Computed values

We ran PBEsol on HSE06 geometries on a defect pair of a Ga monovacancy and Si on the Ga site in GaN (charge +1, spin 3/2, about C1 symmetry, nucleus: Ga with 4 N at 1.93 to 1.94 Å, 1.93 Å from the atom with the most spin) (remark: a state with opposed spins is lower; the ground state is unsure; the isotropic part lacks core polarization) and found that its gallium-69 contact hyperfine constant is -30.5 MHz and its dipolar hyperfine coupling T(⁶⁹Ga) (A∥ = A_iso + 2T) is -0.76 MHz.